| compound | space group | case | functional | remark | result |
|---|---|---|---|---|---|
| NbB2 | P6/mmm | interstitial Li | RPBE on r2SCAN geometries | not checked against measurements; it pushes an atom of B off its site | Li defect formation energy (reference: elemental bulk Li) 6.12 eV |
| wurtzite gallium nitride | #186 | pair made of substitutional S on the N site and H at an interstitial site, spin magnetic moments of 0 and 1 μB in charge states +2 and +1, respectively | HSE06 | one charge is never the lowest (negative U); the pair isn't bound at some charges | charge-state transition level (+/2+) referenced to the VBM 2.96 eV; charge-state transition level (+/2+) under the CBM 0.26 eV |
| TiN(100) (clean surface) | - | C atom (bonded to O and Ru, and to Ti of the surface; one of 2 alike) of intact adsorbed RuCpEt(CO)2, at a coverage of 0.86/nm² | r2SCAN ΔSCF on r2SCAN+rVV10 geometries | its lab check passed, but had no case like this | binding energy of the C 1s photoemission line (zero at the Fermi level, calibrated using one measured line) 285.41 eV |
| gaseous NiCl2(cod) | - | name: dichloro(1,5-cyclooctadiene)nickel | binary-encounter-Bethe (BEB) theory on G0W0 levels//ωB97X-D3(BJ) | not checked against measurements | maximum total ionisation cross section by electron impact 29.9 Å²; energy of the electron-impact ionisation cross-section maximum 78 eV |
| bare (0001) surface of α-Al2O3 | - | surface Al atom (bonded to 3 O, and to Cl of the adsorbate; 0.5 Å above the adsorbate-free surface's top heavy atom) beside reacted SiMe2Cl2 (split into C2H6ClSi (on O) and Cl (on Al)), at a coverage of 0.73/nm² | r2SCAN ΔSCF on r2SCAN+rVV10 geometries | its lab check passed, but had no case like this; its calibration, in a metal, may not carry over; other products may be lower | Al 2p3/2 BE (vs. E_vac of the adsorbate-free surface, one-point calibration to experiment) 77.92 eV |
| Ge–Si bond cleavage in Ge(SiH3)2(OH)-SiH3 (SiGe cluster model) by HF2⁻ and NH4⁺ in aqueous solution | - | microsolvated by 3 additional waters, 1 M etchant with its components preassociated, direct no-adduct channel other than the lowest identified | LC-ωPBE-D3(BJ)/SMD//B3LYP-D4 | this method missed its lab check; ωB97M-V's barriers for Ge and SiGe are far above those from measured etch rates | Gibbs free energy of activation ΔG‡ at 25 °C for the greatest climb from the reactants or any previously reached minimum 167.4 kJ mol⁻¹ |
| SiH3SiH2 adsorbed on Si-terminated Mo3Si(110) precovered with 17.7 F per nm² | - | simulation cell of 1.35 nm² in the surface plane | rev-vdW-DF2 | this method missed its lab check on clean surfaces; the surface itself rearranges; the layer rearranges into a higher form than its reference, and a lower one may exist; an adsorbed state may be short-lived | formation energy (reference species: SiH4(g), H2(g)) 1.46 eV |
| amorphous In-Ga-Zn oxide (In:Ga:Zn = 1:1:2) | - | Ga atom (bonded to 4 O; 3.48 Å from the defect) at interstitial H (charge -1; as H on metal; nearest metals Zn at 1.6 Å, Ga at 1.7 Å, Ga at 3.5 Å, In at 3.5 Å and In at 3.6 Å) | r²SCAN | such values missed their lab check; a learned potential made the glass; usually not the lowest form at this charge | ⁷¹Ga QCC (C_Q) 19.9 MHz; EFG asymmetry parameter η 0.21 |
| CdTe (F-43m) with Br on 3.12% of the Te sites (4.5×10²⁰ cm⁻³) | - | periodic array of neutral dopants, at the undoped r2SCAN+rVV10 lattice, no spin-orbit coupling | LAK on r2SCAN geometries | not checked against measurements; the Fermi level is uncertain; the sampled k-points may miss some valleys | εF − εc 0.926 eV |
| am-InGaZnO4 with a surface OH concentration of 6.9 per nm² | - | N atom (in C4H12HfN2; bonded to 2 C and Hf, and to Ga of the surface) of the adsorbed product of the step O-H* + O-Hf(NMe2)3* → (O)2Hf(NMe2)2* + HNMe2 (earlier: Hf(NMe2)4 binds at O-H and loses NMe2 as HNMe2), at a coverage of 0.86/nm² | r2SCAN ΔSCF on r2SCAN+rVV10 geometries | not checked against measurements; one small patch, and a learned potential made the glass; the surface is metastable, as it has a lower form; the product may have lower forms | N 1s binding energy shift relative to N bonded to 2 C and one Hf in gas-phase TDMAH 0.20 eV; initial-state N 1s CLS vs N bonded to 2 C and Hf in Hf(NMe2)4(g) 1.18 eV; N 1s final-state shift referenced to N bonded to 2 C and Hf in gaseous TDMAHf -0.98 eV |
| Si3Ge (P-4m2) with N on 1.56% of the Ge sites (1.9×10²⁰ cm⁻³) | - | ordered alloy, periodic array of neutral dopants, at the undoped r2SCAN lattice, site symmetry m, no spin-orbit coupling | TASK on r2SCAN geometries | not checked against measurements; another form is close in energy, and other methods may prefer it | doping-induced energy shift of the lowest VBM sublevel, majority spin -0.028 eV; spectral weight of the lowest level of the split valence band edge (majority spin) 58 %; ΔE_VBM (doped − undoped, 2nd-lowest sublevel, maj. spin) 0.039 eV; majority-spin spectral weight of the second-lowest level of the split valence band edge 36 % |
| Si40C44H60 model of a-SiC:H at 42 at% H | - | reaction Si-C + HBr → Si-Br + H-C of one molecule with one Si-C bond, at one 1.88 Å bond picked as typical, with the attacked Si bonded to 3 C and 1 Si, and the leaving C to 2 H and 2 Si at angles of 101°, 113° and 116° to the bond, with the molecule beside it, before it reacts | r2SCAN+rVV10 | the glass is a bond-switching model | d(Si–C) between the attacked and leaving atoms 1.88 angstrom; Si(attacked)–Br(molecule) distance 4.32 angstrom; internuclear distance r from the transferred H to the Br of the attacking molecule 1.43 angstrom; interatomic distance between the departing C and the migrating H 2.65 angstrom |
| interstitial O near the a-HfO2/a-Al2O3 interface | - | charge-dependent bonding (+2: 2 Al + 1 Hf, -2: 3 Al), 1.7 Å within a-Al2O3 from interface 1 | r²SCAN | one site in one model; a metastable level in HSE06; includes a wider rearrangement of the stack; its depth differs with its charge; the same calculation in HSE06 missed its lab check | E(-1/-2) − EV, with EV of amorphous HfO2 1.01 eV |
| α-Ga2O3 (R-3c) with Ge at 3.12% of the Ga positions and a dopant density of 1.3 × 10²¹ /cm³ | - | periodic dopants in the neutral charge state, lattice vectors of the r2SCAN-relaxed undoped host, spin-orbit effects omitted | TASK on r2SCAN geometries | the same calculation in HSE06 missed its lab check | EF relative to the VB edge 5.637 eV; electron Drude effective mass 0.449 m0; unscreened free-carrier plasma energy 1.99 eV |
| hydroxylated rutile SnO2(110), with 4.7 terminal OH and 4.7 bridging OH per nm² | - | ordered monolayer of the aminosilane C22H49NSi (O-H* + R-SiMe2(NMe2) → O-SiMe2R* + HNMe2, R = octadecyl), 2.33 molecules/nm², 1 per cell | optB88-vdW on rev-vdW-DF2 geometries | this kind of calculation missed its lab check; sensitive to the slab's thickness; such changes were mostly too negative | coating-induced vacuum level shift without band bending -0.22 eV |
| initially bare Cu(111), then modified (added F: 9.1 per nm²) | - | recoil ejection of Cu from the surface, kick along the outward normal to the Cu atom, which has 9 Cu-Cu and 2 Cu-F bonds to the surface and lies 1.33 Å below the highest atom, 0.66 nm² cell at 0 K, one trajectory after a recoil of 5.908 eV | r2SCAN molecular dynamics | may be off, as the trajectory didn't conserve energy well | backward pull on the Cu atom 112.27 fs into the trajectory 1.08 eV/Å; backward pull on the Cu atom 135.15 fs into the trajectory 0.94 eV/Å; backward pull on the Cu atom 167.84 fs into the trajectory 0.42 eV/Å |
| bond cleavage in SiBr2N(CH3)2* to yield N(CH3)2* and SiBr2* on the Si-terminated HfSi(210) slab (bulk cell with b < c < a) | - | - | harmonic transition-state theory on rev-vdW-DF2 | this method missed its lab check on barriers; the barrier may be far too high, as the path may not begin at the reactant's lowest pose | log10 of the backward rate constant in site⁻¹ s⁻¹ at 300 °C and unit coverages 0.2 |
| an intermediate of the gas-phase insertion WO2Cl2 + GeH2 → WO2(GeH2Cl)Cl | - | singlet, with both the old and the new bonds | r2SCAN-D4//ωB97X-D3(BJ) | not checked against measurements | enthalpy minus the summed enthalpies of the isolated reactants, all at 298 K -134.7 kJ mol⁻¹ |
| ditantalum nitride | #162 | vacancy-mediated Pt diffusion, substituting for Ta, as a complex with a vacant Ta site | optB86b-vdW on r2SCAN geometries | not checked against measurements; the host rearranges differently round the pair and the lone vacancy | Eb(solute–vacancy), with Eb > 0 for attraction 0.52 eV |
| thermal ALD of Ti5Si3 on Si/Ti-terminated Ti5Si3(0001) from Ti(CH3)2Cp2, then SiH4 | - | doses: 10 Pa for 2 s then 100 Pa for 10 s, with 5 s purges | a mean-field microkinetic model on r2SCAN+rVV10//rev-vdW-DF2 (worse than guessing on published processes) | this model missed its lab check; the model has no sink for the precursor's carbon, so any that stays limits growth; no growth of Ti5Si3, with solid SiC favoured; that may be false, as this functional puts deposition too far uphill | net per-cycle Si growth at 300 °C 0.00 atoms/nm²; net per-cycle Ti growth at 300 °C 0.00 atoms/nm²; net per-cycle Si growth at 400 °C 0.00 atoms/nm²; net per-cycle Ti growth at 400 °C 0.00 atoms/nm² |
| Ta2Si | I4/mcm | free-standing 1.17 nm thick (101) film, 18 atomic layers, both faces Ta-terminated and cut 0.34 Å above the next Si layer, 300 K, current along [1-1-1] | RPBE on rescaled r2SCAN geometries | not checked against measurements | width-normalized ballistic conductance 4.65 G₀/nm; area-normalized ballistic conductance 0.305 ×10¹⁵ S/m²; ballistic conductance per unit area relative to bulk 0.687; conductivity relative to bulk at the same constant relaxation time 0.321 |
| (100) TiO2/ZrO2 SL (anatase) | - | sublayers of 3 and 1 cation planes, respectively, stress-free P21/m structure | r2SCAN+rVV10 | not checked against measurements | average Ti bond length 1.955 angstrom; d_min of Ti bonds 1.868 angstrom; Ti-site ECoN 5.8; largest Ti displacement magnitude u_max from ideal positions 0.09 angstrom; average Zr bond length 2.054 angstrom; d_min of Zr bonds 2.010 angstrom |
| SiH3CH3/MoSi2(112) adsorption system (tetragonal phase, Si-terminated, 16.9 Si/nm² preadsorbed) | - | simulation cell of 1.24 nm² in the surface plane | rev-vdW-DF2 | the surface itself rearranges; the layer rearranges into a lower form than its reference; the layer has a lower arrangement that the search missed | C–H bond length in the adsorbate 1.10 angstrom; C–Si bond length in the adsorbate 1.88 angstrom; longest Si-H bond length in the adsorbate 1.50 angstrom |
| amorphous In-Ga oxide (In:Ga = 1:2) | - | O atom (bonded to 2 In and 1 Ga at 1.79 to 2.12 Å), defect-free, quenched sample 3 | r²SCAN | such values missed their lab check; a learned potential made the glass; the sign means little, as η is near 1 | ¹⁷O quadrupole coupling constant (C_Q) -4.90 MHz; EFG asymmetry parameter η 1 |